DFT results

According to LDA on r2SCAN+rVV10 geometries, an isolated slab with 2 metal-atom layers built from bulk ferroelectric Pca21 Hf0.5Zr0.5O2 in the (111) orientation (polar axis c, Hf and Zr in alternate planes, with 4 H2O taken up on each face per 45 Å² cell) (remark: not checked against measurements; includes the effect of the field from its faces' net charge) has an excess energy per surface area (mean of both faces, relative to the crystal and free H2O at 0 K) of -0.679 J/m² and an energy relative to the bulk monoclinic (P21/c) phase and free H2O at 0 K of -437.6 meV per cation. At the RPBE//rev-vdW-DF2 level, SiCl2F* -> SiClF* + Cl* on δ-Ni2Si(100) with Ni termination, in the b < a < c setting (remark: not checked against measurements) shows a reaction energy (each species adsorbed separately) of -0.04 eV.